Computed values

HSE06 on r²SCAN geometries gives an extra Cu atom in amorphous Hf2Si2O5N2 (charge 0, mean over cells) (remark: not checked against measurements; a learned potential made the glass; charge or spin leaves the guest in some cells) a barrier to migrate 10 Å from its lowest site of 1.50 eV.
r2SCAN meta-GGA predicts that an added Sc atom in a-Al2O3 (charge +3, mean over cells) (remark: not checked against measurements; a learned potential made the glass; a lower path may be missing) has a barrier to migrate 10 Å from its lowest site of 3.98 eV.